DFT results

formula	space group	case	functional	enthalpy of formation [eV atom⁻¹]	measured
Y12Fe5Pb	Immm	-	DFT-LDA	-0.11	-
Cr3OsO6F2	P2, no. 3	-	r2SCAN+rVV10	-2.20	-
In2C	P-3, no. 147	-	r²SCAN	0.04	-
HfWRu	Pmma	-	r²SCAN	-0.47	-
CoSnNbO6	P2_1, no. 4	-	r2SCAN+U+rVV10	-2.12	-
CsBeVS3	Cmcm, no. 63	-	r²SCAN	-1.29	-
NiBe3	Pm-3m	-	r²SCAN	-0.26	-
Mg3Sb2	I-42d, no. 122	spin-paired calculation	r2SCAN+rVV10	-0.49	Mg3Sb2 (P-3m1): formation enthalpy = -68.1 kcal/mol